r2SCAN with HSE06 band edges gives an interstitial Fe atom (Fe_i) in t-O2Zr (remark: further charges may be stable) a transition level above valence band (+4/+3) of 2.13 eV, a transition level below conduction band (+4/+3) of 3.58 eV, a transition level above valence band (+3/+2) of 2.61 eV, a transition level below conduction band (+3/+2) of 3.10 eV, a transition level above valence band (+2/+1) of 2.98 eV and a transition level below conduction band (+2/+1) of 2.73 eV. r2SCAN with HSE06 band edges predicts that an Ag vacancy (VAg) in ordered AgAlSe1.5S0.5 (No. 5) (in the growth that favours it most) has a formation energy with Fermi level in mid gap of 0.01 eV.